First-principles data

- Al₄PAsSb₂ (I4̄): M06-SX calculated bandgap energy 1.8 eV